At the r²SCAN+rVV10 level, a polar o-phase (Pca21) Hf0.5Zr0.5O2 (101) film with 10 layers of metal ions and vacuum on both sides (polar axis c, Hf and Zr in alternate planes, bare) (remark: not checked against measurements) shows an avg. O bond length (O CN = 2, negative polar face) of 1.99 Å, an average Bader charge of O bonded to 2 cations at the negative polar face of -1.24 e, an avg. O bond length (O CN = 3, negative polar face) of 2.14 Å and an average Bader charge of O bonded to 3 cations at the negative polar face of -1.31 e. At the PBE0-D3(BJ) level, the gas-phase reaction InEt3 + HF → InEt2F + C2H6 shows a modulus of the imaginary harmonic frequency of the transition structure of 667 cm⁻¹, a F-H distance of the breaking bond at the TS of 1.092 Å, an In-C distance of the breaking bond at the TS of 2.376 Å, a C···H separation in the TS structure for the nascent bond of 1.507 Å and an In···F separation in the TS structure for the nascent bond of 2.337 Å. According to PBE0-D3(BJ)/SMD//B3LYP-D4, the aqueous oxidation of the Si-H bond of Si(OSiH3)(SiH3)(OH)-H (a cluster model of silicon with oxygen) by HO2⁻ (3 further explicit waters, etchant at 1 mol/L, multistep oxidation) (remark: this method missed its lab check) has a free energy of the pre-reaction complex with respect to the isolated reactants at 25 °C of -19.3 kJ/mol, a ΔG‡(TS1) vs. separated reactants (Si–O formation, 25 °C) of 24.0 kJ/mol, a free energy ΔG of the reaction intermediate referenced to infinitely separated reactants (adduct, 25 °C) of -0.2 kJ/mol, a Gibbs free energy of TS2 (H–O bond formation, Si–H and O–O bond cleavage) relative to the separated reactants at 25 °C of 27.3 kJ/mol and a Gibbs free energy of the product complex relative to the separated reactants at 25 °C of -460.2 kJ/mol. At the r²SCAN+rVV10 on rescaled PBEsol geometries level, the step along [1-10] on the (110) surface of NiAl [Pm-3m] (unreconstructed, one layer high, from the vicinal (4 4 -1) surface with terraces 11.4 Å wide, second lowest-energy edge termination in PBEsol at midway chemical potentials, whose least coordinated atom is Ni with 7 neighbours, with 0.5 fewer Al atoms per period than the crystal and its terraces would have) (remark: this method missed its lab check) shows a step formation energy per period at chemical potentials midway between the elemental limits of 970 meV, a step line energy at the midpoint of the chemical potential range bounded by the pure elements of 240.0 meV/Å, a nickel-rich step-edge formation energy per repeat (μ_Ni at its pure-element value) of 625 meV and an aluminum-rich step-edge formation energy per repeat (μ_Al at its pure-element value) of 1314 meV.